Computed values

Compound & Case & Functional & Remark & Result \\
\hline
non-crystalline SiO$_2$ with 4.1 surface OH groups per square nanometer & reaction O-H* + Mo(PhEt)2 → O-Mo(PhEt)(PhEt·H)* (Mo(PhEt)2 = bis(ethylbenzene)molybdenum) at a full inhibitor layer of trimethoxy(propyl)silane (bound by Si(nPr)(OMe)3 + H* → SiC5H13O2* + CH4O; 2.8 per nm²), 1.45 nm² surface unit cell & optB88-vdW//r²SCAN+rVV10 & not checked against measurements; an unconfirmed saddle; one patch of a glass that a learned potential made; the slab has a lower form & apparent barrier (transition state vs. separated reactants) 2.97 eV; activation barrier from the adsorbed state 3.94 eV; ΔE$_{TS}$, inhibited minus uninhibited surface, each at its best site 3.48 eV \\
non-crystalline Ta$_2$O$_5$ with 4.7 surface OH groups per square nanometer & reaction O-[C5H13O2Si]* + MoO2Cl2 → O-MoO2Cl* + [C5H13O2Si]Cl at a full inhibitor layer of trimethoxy(propyl)silane (bound by Si(nPr)(OMe)3 + H* → SiC5H13O2* + CH4O; 1.6 per nm²), less one molecule per cell,, 1.27 nm² surface unit cell & optB88-vdW//r²SCAN+rVV10 & not checked against measurements; an unconfirmed saddle; one patch of a glass that a learned potential made; the slab has a lower form & apparent barrier (transition state vs. separated reactants) 0.83 eV; activation barrier from the adsorbed state 2.00 eV \\
bare Cu(111) slab & reaction HfCl4 → HfCl3* + Cl* at a full inhibitor layer of pyridine (bound by pyridine → C5H4N* + ½ H2; 4.7 per nm²), 1.48 nm² surface unit cell & optB88-vdW//r²SCAN+rVV10 & not checked against measurements; the inhibitors move aside, over an unknown barrier & apparent barrier (transition state vs. separated reactants) 0.66 eV; activation barrier from the adsorbed state 1.15 eV; ΔE$_{TS}$, inhibited minus uninhibited surface, each at its best site 1.36 eV; reaction energy to the adsorbed products, relative to the separated reactants 0.53 eV \\
borophosphosilicate glass with three B and two P to 14 Si (modelled as Si28B6P4O75) & reaction P=O + HF → P(F)-OH of one molecule with one P=O bond, mean over 3 typical bonds & r²SCAN+rVV10 & barely checked against measurements; the glass is a bond-switching model; probably about 0.2 eV too low, to judge by coupled cluster on molecules & energy of the transition state with respect to the separated reactants (free molecule and glass) 0.29 eV; ΔE‡ relative to the molecule's lowest minimum beside the bond 0.92 eV \\